DFT results

DFT-PBEsol gives a (110)-oriented Mn2CoSb surface [F-43m] (4.2 Å film) an electron work function of 4.35 eV.
HSE06+D3(BJ) predicts that a sheet of TaSnSSe3 [Pm] (4 layers) (remark: doubtful) has an electron work function of 5.24 eV.
DFT-r2SCAN gives a thin film exposing the (001) face of CrAl12 (about 8 Å thick, with Zn for the outermost Al) an electron work function of 4.22 eV.
DFT-PBEsol gives a (110) film of OsAl (about 11 Å thick, with Ir for the outermost Os) an electron work function of 5.04 eV.
In experiments on Ti (P63/mmc), the work function is 4.1 eV (polycrystal, preferred literature value). DFT-r2SCAN predicts that a (11-20)-oriented titanium surface [R-3m] (4.3 Å film) has an electron work function of 3.31 eV.
DFT-r2SCAN predicts that a (001)-oriented BaAsF surface [Cmcm] (10.8 Å film) (remark: doubtful) has an electron work function of 2.80 eV.
r²SCAN+SOC predicts that a (11-20)-oriented AgCu6 surface [R-3] (10.2 Å film) has an electron work function of 4.46 eV.
DFT-PBEsol predicts that a (110)-oriented V5Cr4Zn surface [P4/mmm] (8.2 Å film) has an electron work function of 4.88 eV.
DFT-PBEsol predicts that a (110)-oriented CoNi4 surface [I4/m] (3.9 Å film) has an electron work function of 4.59 eV.
DFT-HSE06 predicts that a thin film exposing the (111) face of EuPd3 (about 7 Å thick, with La for the outermost Eu) has an electron work function of 3.49 eV.
DFT-HSE06 predicts that a (10-11)-oriented V7W6 surface [R-3m] (8.4 Å film) has an electron work function of 4.27 eV.
DFT-PBEsol gives a (110)-oriented MgZrRhZn surface [F-43m] (9.1 Å film) an electron work function of 3.85 eV.
mBEEF gives a (110)-oriented MgHf2Ir3 surface [P4/mmm] (8.9 Å film) an electron work function of 4.53 eV.
DFT-PBEsol gives a (11-20)-oriented BaPt2In surface [R-3m] (6.9 Å film) (remark: doubtful) an electron work function of 3.71 eV.
optPBE-vdW gives a two-dimensional (2D) nanosheet of SnSbTe3 [P21/m] (2 layers) an electron work function of 5.04 eV.
DFT-PBEsol gives the (110) surface of Fe2Co2Pd [I4/mmm] (7.9 Å film) an electron work function of 4.96 eV.
DFT-HSE06 gives a (001)-oriented Nb2Sn surface [I4/mmm] (18.1 Å film) an electron work function of 3.63 eV.
DFT (LDA) predicts that the (100) surface of CaMgP [I4/mmm] (10.2 Å film) has an electron work function of 3.62 eV.
SOGGA gives the (101) surface of ScMn2Ga4 [I4/mmm] (11.9 Å film) an electron work function of 4.57 eV.
DFT-r2SCAN gives the (10-10) face of kotulskite (palladium monotelluride) [P63/mmc] (7.2 Å film) an electron work function of 4.87 eV.
r²SCAN+SOC predicts that a (100)-oriented IrPdZnSn surface [I-4m2] (8.3 Å film) has an electron work function of 4.56 eV.
MS1 gives a two-dimensional (2D) nanosheet of HfTa2SnSe8 [P2/m] (2 layers) an electron work function of 5.24 eV.
DFT-HSE06 gives a (100)-oriented YCu2Si2 surface [I4/mmm] (3.9 Å film) (remark: doubtful) an electron work function of 4.06 eV.
DFT-PBEsol predicts that a (001)-oriented Fe4PdNi7 surface [P-1] (12.3 Å film) has an electron work function of 5.10 eV.